* WMo2Se4Te2 [#8], atomically thin sheet, 1 layer: N12-SX calculated band gap 1.81 eV